Calculated properties

crystal & case & functional & lowest unoccupied level of the slab (after the step, with any gaseous product gone, relative to vacuum) [eV] \\
\hline
hydroxylated m-ZrO$_2$($\bar{1}$11) (4.5 bridging OH nm⁻²) & reaction O-H* + Sn(NMe2)4 → O-Sn(NMe2)3* + HNMe2 (first ligand exchange), simulation cell of area 1.33 nm² & HSE06-D3(BJ)//r2SCAN+rVV10 & -1.46 \\